First-principles data

PbSnMg2Se4 [R3m] | PBEsol (remark: doubtful: the gap is so narrow that the bands may be inverted) | directional harmonic mean hole mass ⟨1/mh*⟩⁻¹ 0.188 m_0
Ga2SeTe [P-3m1] | BEEF-vdW | volume per atom 31 Å3/atom